Calculations on the etch step *Hf + *OH + HF(g) + HF(g) → *Hf-F + HF(g) + H2O(g) (HF turning OH into H2O, with a second HF as the proton's relay) on aminated monoclinic HfO2(001), with 3.8 bridging NH2 and 3.8 bridging OH per nm² (1.06 nm² cell) with r2SCAN+rVV10 (remark: other bonds change too; the surface is metastable, as it has a lower form) yield a ΔZPE of reaction (separated reactants → separated products) of 0.00 eV.
Calculations on Sc(cyclo[C(CH2)CHCHCHCH])(MeCp) adsorbed on Al/Sc-terminated Al3Sc(111) with rev-vdW-DF2 yield a Bader charge on the adsorbate (net) of -0.43 e, a ΔWF on adsorption, 2.03 nm² per adsorbate of -0.58 eV and a highest harmonic vibrational frequency of the adsorbate of 3149 1/cm.
With ωB97X-D3(BJ), we obtain for the product complex of the gas-phase protolysis Pt(CH2CHCH2)2 + HCOOH → Pt(CH2CHCH2)(HCOO) + CH3CHCH2 (singlet) a distance between the Pt and C atoms whose bond is broken in the reaction of 2.18 angstrom, a MBO(Pt–C) for the bond broken during the reaction of 1.11, a distance between the H and O atoms whose bond is broken in the reaction of 4.81 angstrom, a MBO(H–O) for the bond broken during the reaction of 0.00, a r_Pt–O (bond formed during the reaction) of 2.09 angstrom and a MBO of the Pt–O bond that forms in the reaction of 0.56.
With r²SCAN, we obtain for an H atom (neighbours Ga at 1.70 Å (which has 3 O), Ga at 1.72 Å (3 O); nearest O at 2.67 and 2.73 Å) at an O vacancy holding two H (charge +2; as one H on metal and a hydroxyl; the missing O was bonded to 1 In and 2 Ga; nearest metals Ga at 1.8 Å, Ga at 1.9 Å, In at 2.4 Å, Ga at 3.4 Å and In at 3.8 Å) in amorphous indium-gallium oxide (1:1 In:Ga) (remark: such values missed their lab check, which had only other elements; a learned potential made the glass) a ²H NMR quadrupolar coupling parameter C_Q of 0.082 MHz and an EFG asymmetry parameter η of 0.27.
Calculations on an F atom (bonded to Si of the surface) of reacted BF3 (split into BF2 (on Si) and F (on Si)) on clean Si(100)-p(2×2) with buckled dimers (coverage = 0.85/nm2) with PBEsol ΔSCF on r2SCAN+rVV10 geometries (remark: its lab check passed, but had no case like this; other products may be lower) yield a F 1s core-electron binding energy (CEBE) from the adsorbate-free substrate's vacuum level on a scale anchored to one measured line of 690.53 eV.
Calculations on Os4LaAs12 (Im-3, cubic) (r²SCAN geometry) with HSE06 + Boltzmann transport with a constant relaxation time (remark: the same calculation in r2SCAN missed its lab check on Hall coefficients for a constant mean free path) yield a low-field Hall coefficient R_0 at T = 295 K of 15.7 ×10⁻¹⁰ m³/C.
With rev-vdW-DF2 on r2SCAN+rVV10 geometries, we obtain for a lone Bi atom on free-standing defective graphene with a two-atom vacancy (remark: not checked against measurements; leaving the opening costs more) a permeation barrier across the sheet, referenced to the landing site of 2.55 eV.
Calculations on aqueous-phase Si–O bond scission in the SiO2 cluster model Si(OH)F2-OSiH3 by HO2⁻ without O–O cleavage in the anion (3 additional explicit water molecules, 1 M etchant, associative mechanism) with DLPNO-CCSD(T)/CBS//B3LYP-D4 plus ωB97M-V/SMD solvation (remark: this method missed its lab check) yield an activation free energy at 25 °C (largest rise from the reactants or any earlier minimum, on or off the pathway) of 93.6 kJ/mol and a log10 of the per-bond transition state theory rate in s⁻¹ at 25 °C in 1 M etchant of -3.6.
Calculations on the reaction O-H* + SiMe2(tBu)(NMe2) → O-SiMe2(tBu)* + HNMe2 (SiMe2(tBu)(NMe2) = (tert-butyl)(dimethylamino)dimethylsilane) on methylated amorphous SiO2 (a model of SiOCH), with 2.8 Si-CH3 and 1.4 OH per nm² (1.45 nm² cell, gas at 10 Pa) with transition-state theory on rev-vdW-DF2//r2SCAN+rVV10 (remark: this method missed its lab check on sticking probabilities; one patch of a glass that a learned potential made; the slab may have a lower form) yield a log10(r_net / s⁻¹) per site at 150 °C, competing reactions neglected of -2.7, a log10(r_net / s⁻¹) per site at 250 °C, competing reactions neglected of -2.9, a log10(r_net / s⁻¹) per site at 350 °C, competing reactions neglected of -3.0 and a log10(r_net / s⁻¹) per site at 450 °C, competing reactions neglected of -3.0.
With transition-state theory on optB88-vdW//r2SCAN+rVV10, we obtain for the reaction CoCp(CO)2 → Co(C5H5)(CO)* + CO* (CoCp(CO)2 = dicarbonyl(cyclopentadienyl)cobalt) at a full inhibitor layer of (dimethylamino)trimethylsilane (bound by SiMe3(NMe2) → SiC5H14N* + ½ H2; 1.9 per nm²), less one molecule per cell, on clean Ru(0001) (surface cell area 1.57 nm², p = 10 Pa) (remark: not checked against measurements; its electronic state is in doubt; with estimated vibrations) a decadic logarithm of the reverse reaction rate constant, k in s⁻¹, at 250 °C of 10.2.
Calculations on the reaction N-H* + MoO2Cl2 → N-MoO2Cl* + HCl on TiN(111), with a full layer of NH in the places of the next N (0.93 nm² cell, gas at 10 Pa) with transition-state theory on optB88-vdW//r2SCAN+rVV10 (remark: r2SCAN+rVV10 missed its lab check on sticking probabilities; crowded by its periodic images; the adsorbed molecule is an ion) yield a log10(r_net / s⁻¹) per site at 150 °C, competing reactions neglected of -2.6, a log10(r_net / s⁻¹) per site at 250 °C, competing reactions neglected of -2.1, a log10(r_net / s⁻¹) per site at 350 °C, competing reactions neglected of -1.8 and a log10(r_net / s⁻¹) per site at 450 °C, competing reactions neglected of -1.6.
With HSE06 ΔSCF on r2SCAN+rVV10 geometries, we obtain for a C atom (bonded to 3 H and Si; one of 3 alike) of intact adsorbed SiMe3(NMe2) on amorphous Al2O3 with 7.2 F per nm² (coverage 0.90 per nm²) (remark: its lab check passed, but had no case like this; one small patch, and a learned potential made the glass; the surface is metastable, as it has a lower form; a bond of the surface opens) a C 1s core-electron binding energy (CEBE) from the adsorbate-free substrate's vacuum level on a scale anchored to one measured line of 290.72 eV.
With rev-vdW-DF2, we obtain for Ru(tmm)(CO)3 adsorbed on Al-terminated RuAl(100) (tmm: trimethylenemethane) an adsorption zero-point energy difference, adsorbed minus free state of -0.05 eV, a Bader charge on the adsorbate (net) of -1.73 e, a ΔWF on adsorption, 1.61 nm² per adsorbate of 0.47 eV and a highest harmonic vibrational frequency of the adsorbate of 3125 1/cm.
With DD-PBE0, we obtain for fluorine interstitial (F_i) in a-In-Ga-Zn-O with In:Ga:Zn = 3:1:1 (site occupied as fluoride at defect charge -1, F bound 2.13 Å from Ga and 2.13 Å from In, electron chemical potential at the CBM, ½F2 reference state) (remark: a learned potential made the glass; not checked against measurements; one site in one model) a formation energy in charge state -1 of -2.78 eV.
With HSE06 on r2SCAN geometries, we obtain for an O atom (bonded to 2 In and 1 Zn; 1.93 Å from the defect) at interstitial H (charge -1; as a hydroxyl; nearest metals In at 2.6 Å, In at 2.7 Å, In at 2.7 Å, Zn at 2.8 Å and Ga at 2.9 Å) in amorphous In-Ga-Zn oxide (In:Ga:Zn = 5:1:6) (remark: such values missed their lab check; a learned potential made the glass; metals trap two of the electrons, and in HSE06 such forms are almost never as stable as charge +1; includes a lasting rearrangement of the glass) a nuclear quadrupole coupling constant C_Q of ¹⁷O of 3.88 MHz.
Calculations on an O atom (neighbours In at 2.07 Å (which has 4 O), Zn at 2.12 Å (4 O), In at 2.14 Å (5 O), In at 2.18 Å (5 O); 2.53 Å from the defect) at an O vacancy holding one H (charge +1; as H on metal; the missing O was bonded to 1 In, 1 Ga and 1 Zn; nearest metals Ga at 1.7 Å, Zn at 2.0 Å, In at 2.3 Å, Ga at 2.8 Å and Ga at 3.3 Å) in low-density a-InGaZnO4 (ρ = 5.53 g/cm³) with HSE06 ΔSCF on r2SCAN geometries (remark: not checked against measurements; a learned potential made the glass; includes a lasting rearrangement of the glass; without the cell's charged background, about 0.2 eV higher per unit of positive charge) yield an E_B(O 1s) − ⟨E_B(O 1s, defect-free film)⟩ of 0.51 eV.
With GGA-PBEsol, we obtain for Al,F-codoped t-Hf0.5Zr0.5O2 (P42/nmc) with 12.5% Al on the cation sublattice and 6.25% F on the anion sublattice (fully relaxed, single Hf14Zr14Al4O60F4 SQS) (remark: not checked against measurements; the tetragonal cell is distorted, and is tetragonal only on average) a ⟨ε_∞⟩ of 4.97.
With PBEsol at r2SCAN's lattice, we obtain for the C–B complex (C_{Si}–B_{Si}) in beta-silicon nitride (P63/m, hexagonal) (charge 0, C1 symmetry, local vibrational mode: the highest of 5, mainly a stretch of N-C) a wave number within the harmonic approximation of 1327 1/cm.
With PBE0-D3(BJ)//ωB97X-D3(BJ), we obtain for the gas-phase dissociation AlMe(NH2) → Al(NH2) + CH3 (remark: not checked against measurements) a bond dissociation energy (BDE) at 0 K of 1.76 eV.
Calculations on the etch step (*Ge)2(*GeBr)GeBr + Br2(g) → (*Ge)2GeBr2 + *GeBr2 (Br2 breaking the Ge-Ge dimer bond) on Ge(100)-(2×1), with one Br on each dimer atom (1.28 nm² cell) with HSE06-D3(BJ)//r2SCAN+rVV10 with a ωB97M-V cluster correction (remark: not checked against measurements) yield a pre-reaction adsorption energy (negative = favorable) of -0.22 eV and a ΔE (separated reactants → product) of -0.45 eV.
With ωB97X-D3(BJ), we obtain for the gas-phase reaction CH3CH2SH + Si(OCH3)(OSiH3)3 → CH3OH + Si(OSiH3)3(SCH2CH3) (second reactant: a molecular model of a methoxy group; surface modeled: silica) a new H–O bond length in the first product of 0.96 angstrom, a MBO of the newly formed H–O bond in product 1 of 0.98, a r_Si–S (new bond in product 2) of 2.11 angstrom, a Mayer bond order of the new Si-S bond in the second product of 1.16 and a net charge on the second product's reaction-site silicon from Hirshfeld population analysis of 0.52 e.
Calculations on Al-doped polar orthorhombic (Pca2_1) ZrO2 with Al on 6.25% of cation sites, compensating vacancies on 1.56% and uncompensated vacancies on 3.12% of the O sites (fully relaxed, single Zr30Al2O61 SQS) with r²SCAN (remark: not checked against measurements) yield a mean static dielectric constant at fixed strain of 26.4, a ⟨ε_∞⟩ of 5.38, a static dielectric tensor component ε_11 at fixed strain, with 1 along the long axis a of 21.6, a clamped static relative permittivity along b of 28.3 and a static dielectric constant parallel to the polarization axis c at constant strain of 29.2.
Calculations on an O atom (bonded to 2 In and 2 Zn; 3.41 Å from the defect) at interstitial H (charge -1; as H on metal; nearest metals Zn at 1.5 Å, Zn at 1.9 Å, Zn at 2.3 Å, In at 2.7 Å and Zn at 3.3 Å) in amorphous In-Ga-Zn oxide (In:Ga:Zn = 2:1:2) with r²SCAN (remark: not checked against measurements; a learned potential made the glass; usually not the lowest form at this charge; includes a lasting rearrangement of the glass; without the cell's charged background, about 0.2 eV higher per unit of positive charge; with the core hole its sign may differ) yield an initial-state O 1s core-level shift (CLS) from the mean O binding energy in the defect-free film of 0.17 eV and an O 1s BE shift (initial state only, same atom, defective minus pristine) of -0.02 eV.
Calculations on NbOI2-type monolayer NbOI2 (at -2% strain along the metal-oxygen chain axis with the other axis held, in a form with no polar shift, on the polar form's lattice) with r2SCAN+rVV10 (remark: not checked against measurements; it has no polar well) yield an E − E_polar of 0.0 meV per 8-atom cell.